DFT results

Formula & Space group & Case & Theory & Remark & Result \\
\hline
Ca$_2$GaSe$_4$ & P2$_1$/c & - & PET-OMat-S (machine-learned potential) & - & bulk modulus B 29 GPa \\
C5H9NO6S & P-1 & +3% uniaxial strain along [001], other dimensions held & HSE06+D3 & doubtful & orientationally averaged effective hole mass (harmonic average) 8.071 mₑ \\
LaScAg2Cd2Sb4 & P3m1 & - & HSE06 & - & computed E$_g$ 0.40 eV \\
Pd$_4$Ge & P4/nbm & - & PBEsol+SOC & - & cell volume per atom 15.3 Å³ per atom \\